Computed values

amorphous gallium-zinc oxide (1:1 Ga:Zn), O atom (neighbours Ga at 1.84 Å (which has 4 O), Ga at 1.86 Å (3 O), Zn at 2.02 Å (4 O); 3.1 Å from the defect) at an O vacancy (charge +1; the missing O was bonded to 2 Ga and 1 Zn; nearest metals Ga at 1.7 Å, Ga at 2.9 Å, Zn at 3.0 Å, Ga at 3.0 Å and Ga at 3.7 Å) | HSE06 on r²SCAN geometries (remark: not checked against measurements; a learned potential made the glass; this form is never the stable one in HSE06) | isotropic ¹⁷O hyperfine constant a_iso: -74.0 MHz | ¹⁷O hyperfine coupling Axx (smallest-magnitude principal value): -63.3 MHz | ¹⁷O hyperfine coupling Ayy (intermediate-magnitude principal value): -63.6 MHz | principal ¹⁷O hyperfine coupling constant of largest magnitude: -95.2 MHz
intermetallic TiAl (space group #123), unsupported (111) film with a thickness of 0.69 nm, made, hkl and uvw in the 4-atom cell basis, number of atomic layers = 3, temperature 300 K, transport direction [11̄0] | PBEsol on rescaled r²SCAN geometries (remark: not checked against measurements; functionals differ widely on its moments; another spin state competes) | ballistic-limit G/W: 6.96 G₀/nm | area-normalized ballistic conductance: 0.782 ×10¹⁵ S/m² | ballistic conductance per unit area normalised by its bulk value: 0.882 | fraction of bulk conductivity at the same constant scattering time: 0.571 | majority-spin fraction of the ballistic conductance: 45 %
amorphous indium-gallium oxide (1:2 In:Ga), O atom (bonded to 3 Ga; 3.43 Å from the defect) at interstitial H (charge -1; as a hydroxyl; nearest metals Ga at 2.4 Å, In at 2.5 Å, In at 2.8 Å, Ga at 2.9 Å and Ga at 3.0 Å) | HSE06 on r²SCAN geometries (remark: such values missed their lab check; a learned potential made the glass; it may ionize in a larger cell; metals trap two of the electrons, and in HSE06 such forms are almost never as stable as charge +1) | ¹⁷O QCC (C_Q): 4.49 MHz
interstitial O at the coincidence interface of Pnma NiSi(010) with Ta-terminated WC-type TaN(0001), one solute atom per 1.42 nm², matched at 5:19 surface cells, rotated by 7.4°, TaN strained by 3.5% and -3% | RPBE (remark: the same calculation in r2SCAN missed its lab check; an idealized interface, with no sites tried inside the TaN; the conductor would break within itself first) | Δ(2γ_int) per solute atom in the Rice-Wang model, solute on the NiSi fracture surface (negative = embrittling): -0.88 eV
Li-site Ta at the (112̄0) 180° domain boundary in R3c LiNbO₃, Y domain wall, defect in charge state +4 at fractional (0.25, 0.25, 0.25) of the non-polar rhombohedral parent cell, 82 Å² of wall area per defect | PBEsol on r²SCAN+rVV10 geometries (remark: not checked against measurements) | domain-wall propagation barrier in the absence of the defect, at equal wall area: 0.172 eV
WC (space group P-6m2), Ru on C's site | RPBE on r²SCAN geometries (remark: not checked against measurements) | solution energy of Ru relative to bulk Ru and diamond: 7.56 eV
CH₃NCH₂ on Si-terminated tetragonal WSi₂(112) | rev-vdW-DF2 (remark: the surface itself rearranges) | smallest bond length between C of the adsorbate and Si of the surface: 1.97 angstrom | smallest bond length between N of the adsorbate and Si of the surface: 1.74 angstrom | longest C-H bond length in the adsorbate: 1.11 angstrom | longest C-N bond length in the adsorbate: 1.47 angstrom
macedonite (O₃PbTi), Mg replacing Ti (Mg_Ti) | r²SCAN with HSE06 band edges + a polaron self-interaction correction | ZPL energy for electron capture by the -1 charge state: 2.77 eV | Franck–Condon relaxation energy on electron trapping by the -1 charge state: 0.82 eV | average phonon energy for electron capture in charge state -1: 44 meV | lower-bound Huang-Rhys factor for capture of an electron by the defect with charge -1: 18.6 | classical activation energy for non-radiative electron capture by a centre of charge -1: 1.17 eV | emission FWHM at 300 K for electron capture in charge state -1: 0.54 eV
a free-standing (100) film of 6 cation layers cut from monoclinic (P21/c) HfO2, at +1.5% biaxial strain, bare | r²SCAN on r²SCAN+rVV10 geometries (remark: not checked against measurements) | surface energy per unit area (mean of both faces, relative to the equally strained crystal): 1.91 J/m^2 | E − E_bulk(monoclinic P21/c, unstrained): 569.7 meV per cation | energy of the bulk counterpart under the same strain above the strain-free bulk P21/c phase: 13.7 meV per cation | magnitude of the vacuum-level offset between the two faces: 0.00 eV
monoclinic HfO₂(001)/amorphous SiO₂ stack, O atom (bonded to 1 H at 0.97 Å and 2 Hf at 2.06 to 2.17 Å; bonded to the added H; 0.5 Å into the monoclinic HfO2 from the interface) at an O vacancy with added 2 H (charge +4; 0.9 Å into the amorphous SiO2 from the interface) in a stack | r²SCAN ΔSCF on HSE06 geometries (remark: atoms' shifts narrowly missed their lab check; one small model of the interface; includes a wider rearrangement of the stack; atoms move off their sites; the passivant doesn't stay bonded at the defect; the defect has rebonded away from its first site) | O 1s XPS chemical shift from the mean line inside the monoclinic HfO₂ layer of the defect-free stack: 2.88 eV
W(110) (clean surface), bis(diethylamino)silane adsorbed on a full inhibitor layer of (dimethylamino)trimethylsilane (bound by SiMe3(NMe2) → SiC5H14N* + ½ H2; 2.0 per nm²), simulation cell cross-section 1.48 nm² | transition-state theory on r²SCAN+rVV10 (remark: not checked against measurements; it binds more strongly between the inhibitors; rates may be too high at low temperature; with estimated vibrations) | log10 of the rate coefficient for molecular desorption in s⁻¹ at 150 °C: 12.6
the gas-phase dissociation Ir(C2H4)(CO)⁻ → Ir(CO)⁻ + C2H4 | ωB97M-V//ωB97X-D3(BJ) (remark: not checked against measurements; unsure, as CCSD(T) disagrees; includes a large, rough spin-orbit shift) | dissociation energy at 0 K: 2.19 eV
amorphous AlF3, reaction Al(acac)* + F* + Hacac(g) → Al(acac)2* + HF(g) at a top Al atom (originally bonded to 5 F), 1.39 nm² cell | rev-vdW-DF2//r²SCAN+rVV10 (remark: not checked against measurements; crowded by its periodic images; one site of one small amorphous model) | ligand-uptake reaction energy: -0.49 eV
ZnO (zinc oxide) (space group #186), wurtzite phase, under pure shear stress on the (112̄2) plane in the [1̄1̄23] direction | r²SCAN | initial shear modulus: 48 GPa
bond scission in adsorbed Si₃H₈ yielding SiH₃SiHSiH₃* + H* on the Ni/Si termination of NiSi(010) (Miller indices for b < a < c) | harmonic transition-state theory on optB88-vdW//rev-vdW-DF2 (remark: the same calculation in rev-vdW-DF2 missed its lab check on barriers; the surface itself rearranges; a bond is so stretched that an adsorbate may be little more than its pieces; further bonds break past the saddle) | log10 of the reverse rate coefficient in s⁻¹ per surface site at 300 °C, for unit coverages of the reacting species: 5.5
the reaction Al(CH3CH(CH2)CH3)2(acac)* → Al(CH3CH(CH2)CH3)2* + acac* on Al-terminated θ-CuAl2(001), acac: acetylacetonate | harmonic transition-state theory on optB88-vdW//rev-vdW-DF2 (remark: the same calculation in rev-vdW-DF2 missed its lab check on barriers; the surface itself rearranges; DFT didn't follow the whole path) | log10 of the reverse rate coefficient in s⁻¹ per surface site at 300 °C, for unit coverages of the reacting species: 1.5
In adatom on a free-standing 1T-PtSe₂ monolayer containing a single top-layer Se vacancy, transition state for permeation through the layer | r²SCAN+rVV10 (remark: the highest hop lies on one face, not in the crossing) | out-of-plane position relative to the sheet centre plane: -2.20 angstrom | electrons lost by In according to Bader charge analysis: 0.86 e | Hirshfeld spin population of In, N↑ − N↓: 0.26 μB | total magnetisation: 1 μB | nearest-neighbor In–Se distance: 2.59 angstrom | nearest-neighbor In–Pt distance: 2.68 angstrom
Pt (space group #225), Oᵢ diffusion | RPBE + harmonic transition-state theory on rescaled r²SCAN geometries and vibrations (remark: the same calculation in r2SCAN missed its lab check on diffusivities; run without spin, though r2SCAN would give the crystal moments; most of the impurity would be trapped at vacancies, so a measured diffusivity would be lower) | base-10 logarithm of the diffusivity D (m²/s) at 100 °C: -25.4 | base-10 logarithm of the diffusivity D (m²/s) at 400 °C: -16.7 | base-10 logarithm of the diffusivity D (m²/s) at 800 °C: -12.7 | diffusion Ea (local Arrhenius slope, 400 °C): 1.45 eV | log10 D0 (D0 in m²/s, T = 400 °C): -5.9
a shorted capacitor of wurtzite Al0.67Sc0.33N (0001) between Ir(110) electrodes, 8 cation planes thick, ordered alloy with zigzag chains of the rarer cation, fcc Ir strained to fit the film, abrupt single-domain model, planes counted from the interface that the polarization points away from | r²SCAN+rVV10 (remark: not checked against measurements) | out-of-plane polar cation–anion displacement δz in cation plane 1: 0.43 angstrom | out-of-plane polar cation–anion displacement δz in cation plane 2: 0.48 angstrom | out-of-plane polar cation–anion displacement δz in cation plane 3: 0.48 angstrom | out-of-plane polar cation–anion displacement δz in cation plane 4: 0.48 angstrom | out-of-plane polar cation–anion displacement δz in cation plane 5: 0.48 angstrom | out-of-plane polar cation–anion displacement δz in cation plane 6: 0.48 angstrom
Zr₂Si (zirconium silicide) (space group #140), vacancy on the Si sublattice (V_Si) | PBEsol + dilute-defect thermodynamics (remark: not checked against measurements) | low-temperature effective formation energy at exact stoichiometry: 2.44 eV
gaseous RuO2(OH), name: hydroxodioxoruthenium | ωB97M-V//ωB97X-D3(BJ) | Ru 4d weight in the excess-electron MO of the relaxed anion: 70 % | O 2p weight in the excess-electron MO of the relaxed anion: 22 % | Ru 5s weight in the excess-electron MO of the relaxed anion: 6 % | RMS radius of the excess-electron orbital in the relaxed anion: 1.3 angstrom
gas-phase dissociative electron attachment e⁻ + Hguan → CH3CHNHC(N(CH3)2)NCH(CH3)2⁻ + CH3, parent molecule: N,N'-diisopropyl-N'',N''-dimethylguanidine | PBE0-D3(BJ)//ωB97X-D3(BJ) (remark: not checked against measurements) | thermodynamic energy threshold E_thr at 0 K: 3.23 eV
transition state of the gas-phase silylation RuCp2 + SiH4 → Ru(SiH3)Cp + CpH, step 2 of 2 on the singlet surface | ωB97X-D3(BJ) | Ru-C internuclear distance for the bond broken in going from reactants to products: 2.05 angstrom | ruthenium-carbon bond order from Mayer analysis for the bond that the reaction breaks: 1.67 | H-Si internuclear distance for the bond broken in going from reactants to products: 2.35 angstrom | hydrogen-silicon bond order from Mayer analysis for the bond that the reaction breaks: 0.13 | r_Ru–Si (bond formed during the reaction): 2.36 angstrom | MBO of the Ru–Si bond that forms in the reaction: 0.83
free-standing Hf₀.₅Zr₀.₅O₂ slab (parent phase: monoclinic P21/c, orientation: (100), cation layers: 6), alternating Hf and Zr planes, 1 O replaced by NH per 27 Å² cell on each surface | r²SCAN on r²SCAN+rVV10 geometries (remark: not checked against measurements; sensitive to the arrangement of H) | magnitude of the vacuum-level offset between the two faces: 0.02 eV
amorphous SiO2 with 4.1 OH per nm², reaction O-H* + Mo(PhEt)2 → O-Mo(PhEt)(PhEt·H)* (Mo(PhEt)2 = bis(ethylbenzene)molybdenum) at a full inhibitor layer of butylphosphonic acid (bound by BuPO3H2 + OH* → PC4H10O3* + H2O; 3.4 per nm²), less one molecule per cell,, 1.45 nm² cell | r²SCAN+rVV10 (remark: a spectator ligand has slipped on or left its metal; an unconfirmed saddle; one patch of a glass that a learned potential made; the slab has a lower form) | reacting H-C distance at the transition state: 1.45 angstrom | reacting Mo-O distance at the transition state: 2.53 angstrom | reacting O-H distance at the transition state: 1.18 angstrom | reacting Mo-C distance at the transition state: 2.89 angstrom
amorphous Nb2O5, one He atom, at one cell's bottleneck, in a ring of 6 Nb and 6 O atoms, centred 1.95 Å from the nearest atom of the undisturbed glass, closest contact He to O 2.25 Å | r²SCAN on r²SCAN+rVV10 geometries (remark: not checked against measurements; a learned potential made the glass) | overall permeation barrier along the optimal minimum-energy path (MEP) through the glass, referenced to the isolated gas species: 0.58 eV | overall diffusion barrier along the optimal minimum-energy path (MEP) through the glass, referenced to the lowest-energy site: 0.58 eV
interstitial H near the interface of amorphous ZrO2 on amorphous SiO2, 4.6 Å into the amorphous ZrO2 from interface 1, bonded to 1 O at charge +1, bonded to 3 Zr at charge -1 | HSE (remark: one site in one model; its depth differs with its charge; this method missed its lab check; includes rebonding) | configuration coordinate displacement ΔQ for the +1/-1 transition: 7.1 amu^½ Å
adsorbed atomic aluminum on Al-terminated Al₃Ti(110), cell cross-section 1.4 nm^2 | rev-vdW-DF2 (remark: lies above a mixture of thinner and denser layers in rev-vdW-DF2) | mean net charge per adsorbate from Bader analysis, coverage 15.0 per nm²: 0.00 e
nitrogen incorporated in place of oxygen in the amorphous InGaZnO₄ network, averaged over 3 sites where the replaced O was coordinated by 3 In and 1 Ga | HSE (remark: a learned potential made the glass; not checked against measurements, and a related check on crystals missed) | ΔE for filling V_O with ½N₂ (q = 0 → -1, EF = E_CBM, negative if favorable): 0.10 eV | ΔE for filling V_O with ½N₂ (q = +2 → -1, EF = E_CBM, negative if favorable): 0.18 eV
intermetallic RhSn₂ (space group #64), r2SCAN-optimized geometry with lattice parameters b < c < a | r²SCAN + SOC | areal ballistic conductance for transport normal to the (001) plane: 0.409 ×10¹⁵ S/m² | areal ballistic conductance for transport normal to the (100) plane: 0.157 ×10¹⁵ S/m² | areal ballistic conductance for transport normal to the (010) plane: 0.405 ×10¹⁵ S/m² | areal ballistic conductance for transport normal to the (110) plane: 0.371 ×10¹⁵ S/m² | areal ballistic conductance for transport normal to the (101) plane: 0.373 ×10¹⁵ S/m² | areal ballistic conductance for transport normal to the (011) plane: 0.380 ×10¹⁵ S/m²
single Ni atom inserted into an amorphous SiN:H network with 20 at.% H, averaged over the lowest-energy site in each cell | r²SCAN (remark: not checked against measurements; the glass is a bond-switching model) | transition level ε(+/0) measured from the VBM: 1.68 eV
copper replacing one silicon atom 2.3 Å beneath the tetragonal MoSi₂(110) surface terminated by molybdenum and silicon | r²SCAN+rVV10 on rescaled rev-vdW-DF2 geometries (remark: the same calculation in rev-vdW-DF2 missed its lab check on pure metals) | E_f(Cu_Si) with respect to solid Cu and Si: 1.85 eV